Computed values

HSE06 hybrid DFT gives substitutional Li in diamond (C) a PL FWHM (300 K, electron capture, initial charge 0) of 0.35 eV. HSE06 hybrid DFT predicts that vanadium on the Zr site in O2 Zr1 [Pca21, no. 29] (remark: this method missed its lab check on levels) has a PL FWHM (300 K, electron capture, initial charge 0) of 0.86 eV. DD-RSH-CAM predicts that Y on Ga's site in α-Ga2O3 [R-3c] has a PL FWHM (300 K, electron capture, initial charge +1) of 0.78 eV. DD-RSH-CAM predicts that Br on the Se site in 2H-MoSe2 (remark: this method missed its lab check on levels) has a free-to-bound emission linewidth at room temperature (hole capture in charge state 0) of 0.23 eV. HSE06 hybrid DFT predicts that Sb on the S site in zinc-blende ZnS [F-43m, no. 216] (remark: not checked against measurements) has a PL FWHM (300 K, electron capture, initial charge 0) of 0.39 eV. HSE06 hybrid DFT gives Ti on the Dy site in bixbyite Dy2O3 (on the 8a site with 6 O neighbours at a mean 2.28 Å) (remark: this method missed its lab check on levels) a free-to-bound emission linewidth at room temperature (hole capture in charge state 0) of 0.71 eV. HSE06 hybrid DFT gives S on the O site in alpha-quartz SiO2 a PL FWHM (300 K, electron capture, initial charge +1) of 0.75 eV. HSE06 hybrid DFT gives Re on Mg's site in MgO [Fm-3m] a free-to-bound emission linewidth at room temperature (hole capture in charge state +1) of 0.75 eV. HSE06 hybrid DFT predicts that As on the Cd site in wurtzite CdS [P63mc, no. 186] (remark: a charge may not be stable) has a PL FWHM (300 K, electron capture, initial charge +2) of 0.43 eV. DD-RSH-CAM gives interstitial Mg in YAG (Y3Al5O12) [Ia-3d] (remark: a lower state may be missing; a less sure level; this method missed its lab check on levels) a free-to-bound emission linewidth at room temperature (hole capture in charge state +1) of 0.66 eV. DD-RSH-CAM predicts that Ti at an interstitial site in LiNbO3-type LiTaO3 (remark: a lower state may be missing; the guest may have taken a host atom's site; this method missed its lab check on levels) has a free-to-bound emission linewidth at room temperature (hole capture in charge state +3) of 0.79 eV. DD-RSH-CAM predicts that Ti on the Si site in beta-Si3N4 (remark: this method missed its lab check on levels) has a free-to-bound emission linewidth at room temperature (hole capture in charge state -1) of 0.73 eV.